We ran PBEsol on PdNi3Si4 [Pm] (uniaxially strained by +2% along [001], zero transverse strain) and found that its E_strained − E_unstrained is 3.610 meV atom⁻¹ and its stress along the uniaxial loading direction (positive for tension) is 4.524 GPa.
We ran PBEsol on Na2TaNbO6 [P4/mmm] (-3% biaxial strain in the (001) plane) and found that its lattice strain Δd/d_0 of the (001) planes is 1.050 %.
We ran LAK on ordered Ge0.75Sn0.25 [P21/m] and found that its near-Fermi-level density of states (DOS, window half-width ≈ 0.2 eV) is 0.054 states/eV per atom.
When a sheet of CdI2 (-3% biaxial strain in its plane) is calculated with PBEsol, the E_strained − E_unstrained is 12.17 meV atom⁻¹ and the mean in-plane 2D stress (positive = tensile) is -1.260 N/m.
We ran PET-OMat-S (machine-learned potential) on TaWB4 [P-6m2] and found that its lowest optical phonon frequency at Γ (imaginary shown as negative) is 87.68 cm^-1.
We ran PBE on WCrAl8 [C2/m] and found that its total magnetic moment per atom is 0.10 Bohr magnetons per atom.
When Mg3SSe2 [I-4m2] is calculated with SevenNet-0 (machine-learned potential), the volume is 25.7 Å^3/atom.
When TiCuAl4 [Amm2] (-0.5% biaxial strain in the (001) plane) is calculated with LDA, the near-Fermi-level density of states (DOS, window half-width ≈ 0.2 eV) is 0.340 states/eV per atom.
When Sr2TiNbO6 [I4/m] (+1.5% isotropic strain within the (001) plane) is calculated with PBEsol, the lattice strain Δd/d_0 of the (001) planes is -0.876 %.
We ran r2SCAN on Nb4Co7Cu [P2/m] and found that its near-Fermi-level density of states (DOS, window half-width ≈ 0.4 eV) is 1.418 states/eV per atom.
When B2 CoGa is calculated with PBEsol, the near-Fermi-level density of states (DOS, window half-width ≈ 0.2 eV) is 0.614 states/eV per atom and the Fermi velocity averaged over the Fermi surface is 2.577 10⁵ m/s.
We ran LDA on ordered Ge0.75Si0.25 [P-4m2] (-1% isotropic strain within the (100) plane) and found that its E_strained − E_unstrained is 2.501 meV atom⁻¹ and its average in-plane normal stress (+ tensile, − compressive) is -1.914 GPa.
In experiments on BP (F-43m), the Debye temperature is 985 K. When wurtzite BP [P63mc] is calculated with PBEsol, the transverse sound velocity v_t of the polycrystalline aggregate is 7.390 km/s and the Debye characteristic temperature from elastic data is 1067 K.
When CsCl-type TiNi is calculated with r2SCAN, the near-Fermi-level density of states (DOS, window half-width ≈ 0.2 eV) is 1.262 states/eV per atom and the Fermi velocity averaged over the Fermi surface is 3.613 10⁵ m/s.
We ran PET-OMat-S (machine-learned potential) on CsKSn2Cl6 [P4/mmm] (remark: without LO-TO splitting) and found that its top zone-centre optical mode is 228 cm^-1.
When Nb2O5 [Pbam] (under 10 GPa pressure) is calculated with PBEsol, the reciprocal of the direction-averaged inverse hole effective mass is 1.658 m0.
We ran PBE on SrNaIn2 [Fm-3m] ([110] axis strained uniaxially by -2.4%) and found that its lowest optical phonon frequency at Γ (imaginary shown as negative) is 53.86 cm^-1.
When Pd3HgCd3Sn [Pm] (+1% biaxial strain in the (100) plane) is calculated with PBE, the volume is 19.4 Å^3/atom.
When In2GaYN4 [Cm] is calculated with PBE, the reciprocal of the direction-averaged inverse hole effective mass is 1.516 m0.
When Pb3Si3C2 [P3m1] is calculated with LDA, the near-Fermi-level density of states (DOS, window half-width ≈ 0.2 eV) is 0.401 states/eV per atom.
We ran r2SCAN on K4CrPtF12 [R-3m] and found that its largest local spin magnetic moment μ_spin is 1.650 μ_B.
When K2SnGeCl6 [Pm] is calculated with PBEsol, the volume is 29.4 Å^3/atom.
We ran MACE-MPA-0 (machine-learned potential) on InAlO3 [Cm] (-2% isotropic strain within the (001) plane) and found that its volume is 11.4 Å^3/atom.
When Al8P4Sb3As [R3m] is calculated with PBE, the calculated E_gap is 0.58 eV.